Crystal  Symmetry  Functional  Result
cubic Os2TiAl intermetallic  Fm-3m  r2SCAN, quasi-harmonic to first order  mean linear thermal expansion at 300 K by r2SCAN 6.1 10⁻⁶/K; mean linear thermal expansion from 300 to 1000 K by r2SCAN 6.6 10⁻⁶/K; mean Grüneisen parameter at 300 K by r2SCAN 1.73
cubic neptunium sulfide (NpS2)  Fm-3m  r2SCAN, quasi-harmonic to first order  mean linear thermal expansion at 300 K by r2SCAN 10.6 10⁻⁶/K; mean linear thermal expansion from 300 to 1000 K by r2SCAN 11.1 10⁻⁶/K; mean Grüneisen parameter at 300 K by r2SCAN 1.72
tetragonal strontium titanium niobium oxide (Sr2TiNbO6)  I4/m  r2SCAN, quasi-harmonic to first order  mean linear thermal expansion at 300 K by r2SCAN 9.5 10⁻⁶/K; mean linear thermal expansion from 300 to 1000 K by r2SCAN 10.8 10⁻⁶/K; mean Grüneisen parameter at 300 K by r2SCAN 1.86
tetragonal PrSbTe  P4/nmm  r2SCAN+rVV10, quasi-harmonic to first order  mean linear thermal expansion at 300 K by r2SCAN 12.1 10⁻⁶/K; mean linear thermal expansion from 300 to 1000 K by r2SCAN 12.4 10⁻⁶/K; mean Grüneisen parameter at 300 K by r2SCAN 1.69; thermal pressure coefficient at 300 K by r2SCAN 2.27 MPa/K
rhombohedral LaBN2  R-3m  r2SCAN, quasi-harmonic to first order  mean linear thermal expansion at 300 K by r2SCAN 5.1 10⁻⁶/K; mean linear thermal expansion from 300 to 1000 K by r2SCAN 5.8 10⁻⁶/K; mean Grüneisen parameter at 300 K by r2SCAN 0.91
tetragonal barium lanthanum zinc oxide (BaLa2ZnO5)  I4/mcm  r2SCAN, quasi-harmonic to first order  mean linear thermal expansion at 300 K by r2SCAN 13.8 10⁻⁶/K; mean linear thermal expansion from 300 to 1000 K by r2SCAN 14.8 10⁻⁶/K; mean Grüneisen parameter at 300 K by r2SCAN 2.05; thermal pressure coefficient at 300 K by r2SCAN 4.78 MPa/K
SmNbO4  P21/c  r2SCAN, quasi-harmonic to first order  mean linear thermal expansion at 300 K by r2SCAN 8.3 10⁻⁶/K; mean linear thermal expansion from 300 to 1000 K by r2SCAN 9.4 10⁻⁶/K; mean Grüneisen parameter at 300 K by r2SCAN 1.39; thermal pressure coefficient at 300 K by r2SCAN 3.43 MPa/K
MgRuSb  P4/nmm  r2SCAN, quasi-harmonic to first order  mean linear thermal expansion at 300 K by r2SCAN 9.7 10⁻⁶/K; mean linear thermal expansion from 300 to 1000 K by r2SCAN 10.3 10⁻⁶/K; mean Grüneisen parameter at 300 K by r2SCAN 1.38; thermal pressure coefficient at 300 K by r2SCAN 2.76 MPa/K